| formula | space group | system | method | result | experiment |
|---|---|---|---|---|---|
| In3Mg8 | C2/m | - | r²SCAN | lattice parameter a 9.904 angstrom; b lattice parameter 4.466 angstrom; lattice parameter c 11.46 angstrom; mass per unit volume 3.645 g cm⁻³; mean distance to the closest neighbouring atom 3.116 angstrom; conventional unit cell angle β 104.4 degrees | - |
| FePd14Ta | P4/mmm | - | r²SCAN | lattice parameter a 5.561 angstrom; lattice parameter c 7.711 angstrom | - |
| STeW | F-43m | - | r²SCAN | lattice parameter a 10.29 angstrom; mass per unit volume 8.385 g cm⁻³; mean distance to the closest neighbouring atom 2.529 angstrom; minimum interatomic distance 2.368 angstrom | - |
| AgAuBaMg2 | I4mm | - | r²SCAN | lattice parameter a 4.497 angstrom; lattice parameter c 12.78 angstrom; mass per unit volume 6.304 g cm⁻³; mean distance to the closest neighbouring atom 2.943 angstrom; minimum interatomic distance 2.782 angstrom | - |
| C4NbSiTi2 | P3m1 | substitutional nitrogen impurity at the carbon site (next to 3 Si and 1 Ti), sublattice concentration 1/16 | r²SCAN | lattice parameter a 3.258 angstrom; lattice parameter c 10.94 angstrom; doped-site bond distance d_avg, averaged over the 4 nearest neighbours 2.017 angstrom; volume change per atom -0.575 % | - |
| CoLa5Sn | P4/mmm | - | r²SCAN | lattice parameter a 4.996 angstrom; lattice parameter c 8.289 angstrom | - |
| CTi2 | Fd-3m | - | r²SCAN | lattice parameter a 8.620 angstrom | a = 8.6 Å (ordered carbon vacancies, 33 at.% C) |
| CaInN | P4/nmm | - | r²SCAN | lattice parameter a 3.653 angstrom; lattice parameter c 8.208 angstrom; mass per unit volume 5.121 g cm⁻³; mean distance to the closest neighbouring atom 2.165 angstrom; minimum interatomic distance 2.069 angstrom | - |
| CuGe2Hf | P4/nmm | - | r²SCAN | lattice parameter a 3.768 angstrom; lattice parameter c 9.089 angstrom; mass per unit volume 9.969 g cm⁻³; mean distance to the closest neighbouring atom 2.592 angstrom; minimum interatomic distance 2.461 angstrom | - |
| CaNNiP | - | (100) film, ca. 7 Å thick, in the ordered crystal's own setting | GGA-PBEsol | lattice parameter a 3.620 angstrom; b lattice parameter 8.080 angstrom; mean distance to the closest neighbouring atom 1.937 angstrom; thickness excluding van der Waals radii 5.566 angstrom | - |
| As2Ba4O | I4mm | - | r²SCAN | lattice parameter a 5.130 angstrom; lattice parameter c 17.56 angstrom; mass per unit volume 5.140 g cm⁻³; mean distance to the closest neighbouring atom 2.887 angstrom; minimum interatomic distance 2.588 angstrom | - |
| AsF2OSbSr2Ti2 | I4mm | substitutional sulfur impurity at the oxygen site, sublattice concentration 1/4 | r²SCAN | lattice parameter a 4.184 angstrom; lattice parameter c 19.77 angstrom; doped-site bond distance d_avg, averaged over the 4 nearest neighbours 2.318 angstrom; volume change per atom 3.169 % | - |
| Al3Co2Ni | P3m1 | - | GGA-PBEsol | lattice parameter a 2.699 angstrom; lattice parameter c 11.77 angstrom; mass per unit volume 5.763 g cm⁻³; mean distance to the closest neighbouring atom 2.433 angstrom; minimum interatomic distance 2.411 angstrom | - |
| Sr2Rh2GeSi | P4mm | - | r²SCAN | lattice parameter a 4.110 angstrom; lattice parameter c 8.907 angstrom | - |
| coesite (SiO2) | C2/c | Se substituting for Si (site 2 of 2), 1 in 8 | r²SCAN | lattice parameter a 7.540 angstrom; b lattice parameter 12.26 angstrom; lattice parameter c 7.004 angstrom; doped-site bond distance d_avg, averaged over the 4 nearest neighbours 1.812 angstrom; volume change per atom 3.014 % | - |
| Ba2BiNbO6 | R3 | - | r²SCAN | lattice parameter a 5.989 angstrom; lattice parameter c 16.50 angstrom | - |